DFT results

Co(CO)₂ + Cl channel of gas-phase CoCl(CO)₂ dissociation
functional: r²SCAN-D4//ωB97X-D3(BJ)
remark: not checked against measurements; the double hybrid and the other functionals disagree
BDE at 0 K: 3.90 eV

the gas-phase dissociation SFCl → SCl + F
functional: B2GP-PLYP-D3(BJ)//ωB97X-D3(BJ)
remark: not checked against measurements
BDE at 0 K: 3.41 eV

TiClBr₂ + Cl channel of gas-phase TiCl₂Br₂ dissociation
functional: CCSD(T)//ωB97X-D3(BJ)
remark: not checked against measurements; some of this molecule's thresholds have a large triples correction
BDE at 0 K: 3.99 eV

the gas-phase dissociation PH2(NEtMe) → PH(NEtMe) + H
functional: PBE0-D3(BJ)//ωB97X-D3(BJ)
remark: not checked against measurements
BDE at 0 K: 2.98 eV

the gas-phase dissociation GaMe3(OH2) → GaMe3 + H2O
functional: r²SCAN-D4//ωB97X-D3(BJ)
remark: not checked against measurements
BDE at 0 K: 0.42 eV

gas-phase dissociation Si(OH)(OEt)2 → Si(OEt)2 + OH
functional: PBE0-D3(BJ)//ωB97X-D3(BJ)
remark: not checked against measurements
BDE at 0 K: 3.39 eV

the gas-phase dissociation C2F3Br → C2F3 + Br, parent molecule: bromotrifluoroethylene
functional: B2GP-PLYP-D3(BJ)//ωB97X-D3(BJ)
remark: not checked against measurements
BDE at 0 K: 3.45 eV

the gas-phase dissociation Ru(CO)4(OH2) → Ru(CO)4 + H2O
functional: r²SCAN-D4//ωB97X-D3(BJ)
remark: not checked against measurements
BDE at 0 K: 0.37 eV

gas-phase dissociation MoO2Cl2(OMe2) → MoOCl2(OMe2) + O
functional: B2GP-PLYP-D3(BJ)//ωB97X-D3(BJ)
remark: not checked against measurements
BDE at 0 K: 6.05 eV

gas-phase dissociation PhSH → Ph + SH, parent molecule: benzenethiol
functional: B2GP-PLYP-D3(BJ)//ωB97X-D3(BJ)
remark: not checked against measurements
BDE at 0 K: 3.70 eV

vapor-phase IrF(CO)₂ splitting into neutral IrF(CO) and CO fragments
functional: CCSD(T)//ωB97X-D3(BJ)
remark: not checked against measurements; includes a large, rough spin-orbit shift
BDE at 0 K: 2.56 eV

gas-phase dissociation pyrrolidine → NC4H8 + H
functional: ωB97M-V//ωB97X-D3(BJ)
remark: not checked against measurements
BDE at 0 K: 3.83 eV